{"compound": "bare monoclinic HfO2(-111)", "system": "surface Hf atom (bonded to 6 O, and to C of the adsorbate; 0.9 Å below the adsorbate-free surface's top heavy atom) beside intact adsorbed AlMe2(OiPr), coverage 0.76 per nm²", "method": "r2SCAN+rVV10", "shortest bond length Hf-O [Å]": 2.04, "longest bond length Hf-O [Å]": 2.26, "bond length Hf-C (to the adsorbate) [Å]": 2.83}
{"compound": "(101) face of alpha-cristobalite SiO₂ carrying 4.9 hydroxyls per square nanometre as single silanols", "system": "Hf atom (in C2H3Cl2HfO2; bonded to 2 O and 2 Cl, and to 2 O of the surface) of the adsorbed product of the step O-HfCl3* + AcOH → O-HfCl2(OAc)* + HCl (earlier: HfCl4 binds at O-H and loses Cl as HCl), 0.61 nm⁻² coverage", "method": "r2SCAN+rVV10", "remark": "the product may have lower forms", "shortest bond length Hf-O [Å]": 2.16, "longest bond length Hf-O [Å]": 2.25, "shortest bond length Hf-Cl [Å]": 2.33, "longest bond length Hf-Cl [Å]": 2.38, "shortest bond length Hf-O (to the surface) [Å]": 1.94, "longest bond length Hf-O (to the surface) [Å]": 2.37}